Computed values

Within SevenNet-l3i5 (machine-learned potential), NbTaLi6O8 (Pm) is found to have a transverse elastic wave velocity in the polycrystal of 2.675 km/s and a Debye temperature derived from elastic moduli of 390.7 K. Within MACE-MPA-0 (machine-learned potential), ZrNb3Fe4P4 (Pm) is found to have a transverse elastic wave velocity in the polycrystal of 4.020 km/s and a Debye temperature derived from elastic moduli of 566.7 K. ZnPdAgCa2 (C2/c) was studied in PET-OMat-S (machine-learned potential), where its transverse elastic wave velocity in the polycrystal equals 1.982 km/s and its Debye temperature derived from elastic moduli equals 232.3 K. ordered Sr4Te1.5Se1.5 (C2/m) was studied in PET-OMAD-S (machine-learned potential), where its transverse elastic wave velocity in the polycrystal equals 1.987 km/s and its Debye temperature derived from elastic moduli equals 197.2 K. Within PET-OMAD-S (machine-learned potential), Zn4La4Si3Ge (Imm2) is found to have a transverse elastic wave velocity in the polycrystal of 2.797 km/s and a Debye temperature derived from elastic moduli of 330.5 K. Within DFT-PBEsol, TaCs2Br2Cl2I2 (Fmmm) is found to have a transverse elastic wave velocity in the polycrystal of 1.152 km/s and a Debye temperature derived from elastic moduli of 115.2 K. Within Stillinger-Weber (force field), Cd3ZnHg2S2Se4 (P1) is found to have a transverse elastic wave velocity in the polycrystal of 2.139 km/s and a Debye temperature derived from elastic moduli of 239.8 K. La8AsP3Se4 (C2) was studied in PET-OMAD-S (machine-learned potential), where its transverse elastic wave velocity in the polycrystal equals 1.971 km/s and its Debye temperature derived from elastic moduli equals 218.4 K. Ga3Ni2Mn (P4/mmm) was studied in DFT-PBEsol, where its transverse elastic wave velocity in the polycrystal equals 2.707 km/s and its Debye temperature derived from elastic moduli equals 393.5 K. Within PET-OMat-S (machine-learned potential), Al7InP8 (P-3m1) is found to have a transverse elastic wave velocity in the polycrystal of 2.977 km/s and a Debye temperature derived from elastic moduli of 388.4 K. HgZnBeCdTe4 (I-4) was studied in DFT-PBEsol, where its transverse elastic wave velocity in the polycrystal equals 1.816 km/s and its Debye temperature derived from elastic moduli equals 196.4 K. Within SevenNet-l3i5 (machine-learned potential), Mg3BeCd2Se6 (P1) is found to have a transverse elastic wave velocity in the polycrystal of 2.016 km/s and a Debye temperature derived from elastic moduli of 227.5 K. Within SevenNet-l3i5 (machine-learned potential), Ni12ZrHfSb2 (I4/mmm) is found to have a transverse elastic wave velocity in the polycrystal of 2.500 km/s and a Debye temperature derived from elastic moduli of 357.0 K. Within MACE-MPA-0 (machine-learned potential), Ga3AlAu4Zr4 (P-43m) is found to have a transverse elastic wave velocity in the polycrystal of 2.006 km/s and a Debye temperature derived from elastic moduli of 243.2 K. Within DFT-PBEsol, Ca3Sn2PbHg3O6Cl6 (Cm) is found to have a transverse elastic wave velocity in the polycrystal of 1.746 km/s and a Debye temperature derived from elastic moduli of 214.9 K. Within MACE-MPA-0 (machine-learned potential), NiCoPt5Fe3 (Pm) is found to have a transverse elastic wave velocity in the polycrystal of 2.451 km/s and a Debye temperature derived from elastic moduli of 339.8 K. Within PET-OMat-S (machine-learned potential), Mn2Cr2VTa7 (I4mm) is found to have a transverse elastic wave velocity in the polycrystal of 2.313 km/s and a Debye temperature derived from elastic moduli of 310.3 K. Within MACE-MPA-0 (machine-learned potential), Sn2Hg2Cu4SeSTe6 (Cm) is found to have a transverse elastic wave velocity in the polycrystal of 1.579 km/s and a Debye temperature derived from elastic moduli of 171.1 K. Rh4MnLa2B4 (C2/m) was studied in MACE-MPA-0 (machine-learned potential), where its transverse elastic wave velocity in the polycrystal equals 2.837 km/s and its Debye temperature derived from elastic moduli equals 388.6 K. Cu2Ni8Co2WMo3 (I4/mmm) was studied in PET-OMat-S (machine-learned potential), where its transverse elastic wave velocity in the polycrystal equals 2.494 km/s and its Debye temperature derived from elastic moduli equals 365.0 K. Within DFT-r2SCAN, Zr3TiB2 (Cm) is found to have a transverse elastic wave velocity in the polycrystal of 3.640 km/s and a Debye temperature derived from elastic moduli of 477.8 K. Within DFT (LDA), BeZn3Te2S2 (Cmm2) is found to have a transverse elastic wave velocity in the polycrystal of 2.588 km/s and a Debye temperature derived from elastic moduli of 311.3 K. SnZrGeSiO8 (Pm) was studied in DFT-PBEsol, where its transverse elastic wave velocity in the polycrystal equals 4.472 km/s and its Debye temperature derived from elastic moduli equals 677.2 K. GaCrV5Ta (Pmm2) was studied in DFT-r2SCAN, where its transverse elastic wave velocity in the polycrystal equals 3.032 km/s and its Debye temperature derived from elastic moduli equals 422.3 K.